Crystal & Space group & Functional & Remark & Formation enthalpy [eV per atom] \\
\hline
triclinic SnRbTe$_2$S & No. 2 & optB88-vdW & doubtful: it includes the strain energy of another functional's geometry & -0.61 \\